First-principles data

We ran transition-state theory on ωB97M-V//r²SCAN+rVV10 on the reaction CH3O3S* + H* → MeSO3H at a full inhibitor layer of methanesulfonic acid (bound by MeSO3H + OH* → CH3SO3* + H2O; 3.4 per nm²) on non-crystalline SiO2 with 4.1 surface OH groups per square nanometer (1.45 nm² cell) (remark: r2SCAN+rVV10 missed its lab check on layers' densities and losses; one patch of a glass that a learned potential made; the adsorbed product is no minimum; the loss may only thin the layer; the products lie above the transition state; the slab has a lower form) and found that its log10 of the site-normalized net reaction rate in s⁻¹ at 150 °C, with competing channels neglected is -6.5, its log10 of the site-normalized net reaction rate in s⁻¹ at 250 °C, with competing channels neglected is -1.8, its log10 of the site-normalized net reaction rate in s⁻¹ at 350 °C, with competing channels neglected is 1.4 and its log10 of the site-normalized net reaction rate in s⁻¹ at 450 °C, with competing channels neglected is 3.6.